Computed values

r2SCAN+SOC gives Ni1 Zn5 Zr6 [Immm, no. 71] a μ_orb of Ni (spins ∥ a) of 0.063 μ_B.
r2SCAN+SOC predicts that Co2 Fe1 Pt1 [I-4m2, no. 119] has an orbital magnetic moment of iron with spins along c of 0.065 μ_B, a μ_orb of Fe (spins ∥ a) of 0.062 μ_B and a μ_orb of Pt (spins ∥ a) of 0.091 μ_B.
DFT (r2SCAN) predicts that the 193Ir Mössbauer spectrum of EuIrGe2 [Cmcm] has an Ir quadrupole splitting of 1.03 mm/s, an electric field gradient V_zz at Ir of 6.06 ×10²¹ V/m² and an EFG asymmetry parameter η at the Ir site of 0.79.
r2SCAN+SOC predicts that As1 Fe1 Ge1 O1 [P4/nmm, no. 129] has an orbital magnetic moment of iron with spins along c of 0.013 μ_B.
r2SCAN+rVV10 with HSE06 band edges predicts that Ir(001) on LaInO3(010) (orthorhombic perovskite structure) has a Φ_Bn of 1.73 eV.
DFT (r2SCAN) gives the 197Au Mössbauer spectrum of Au1 Co1 Zr2 [Amm2, no. 38] an Au quadrupole splitting of 3.86 mm/s, an electric field gradient V_zz at Au of 36.3 ×10²¹ V/m² and an EFG asymmetry parameter η at the Au site of 0.09.
hybrid DFT (HSE06) gives a random solid solution of CdGexSi1−xP2 (x = 0.375) [I-42d, no. 122] a calculated E_g bowing factor of 0.07 eV.
DFT (r2SCAN) predicts that the 197Au Mössbauer spectrum of Au2 Co1 La4 [C2/m, no. 12] has an Au quadrupole splitting of 1.33 mm/s, an electric field gradient V_zz at Au of 12.1 ×10²¹ V/m² and an EFG asymmetry parameter η at the Au site of 0.48.
DFT (r2SCAN) predicts that hafnon (hafnium(IV) silicate) has a polaron-renormalised hole mass of 8.9 m_0.
HSE06+SOC gives electrons in Ge5Si11 [P1] a maximum power factor per unit relaxation time (PF/τ) at 900 K of 65 ×10¹⁰ W/(m K² s).
DFT (r2SCAN) predicts that Ir1 La8 Zn2 [C2/m, no. 12] has an electric field gradient V_zz at Ir of 4.36 ×10²¹ V/m², an EFG asymmetry parameter η at the Ir site of 0.95, an Ir quadrupolar coupling constant C_Q (absolute value) of 86.1 MHz and a highest pure quadrupole resonance frequency of iridium of 49.1 MHz.
DFT (r2SCAN) predicts that Ca1 Co2 In5 [Immm, no. 71] has an electric field gradient V_zz at Ca of 1.98 ×10²¹ V/m², an EFG asymmetry parameter η at the Ca site of 0.06, a Ca quadrupolar coupling constant C_Q (absolute value) of 1.96 MHz, a highest pure quadrupole resonance frequency of calcium of 0.419 MHz, an electric field gradient V_zz at Co of -2.97 ×10²¹ V/m² and an EFG asymmetry parameter η at the Co site of 0.99.
DFT (r2SCAN) predicts that Ca2 Pd1 [I4/mcm, no. 140] has a number of interstitial electrons per formula unit of 0.14.
r2SCAN+SOC predicts that Ba2 F1 Fe1 O3 [P4/nmm, no. 129] has a magnetic anisotropy constant K of -0.12 MJ/m³ and a magnetocrystalline anisotropy (MCA) of -0.086 meV per magnetic atom.
GW (G₀W₀@r2SCAN) predicts that zinc monoxide (ZnO) [R3m, no. 160] has a calculated direct gap E_g^dir of 3.07 eV, a calculated band gap including spin-orbit coupling of 3.05 eV and a calculated direct gap E_g,dir with spin-orbit coupling included of 3.05 eV. As measured, ZnO (P63mc) has a band gap of 3.2 eV (300 K) and a band gap of 3.2 eV (bulk).
DFT (r2SCAN) gives Ca2 In6 Pt1 [P-3m1, no. 164] an electric field gradient V_zz at Pt of -5.08 ×10²¹ V/m² and an EFG asymmetry parameter η at the Pt site of 0.00.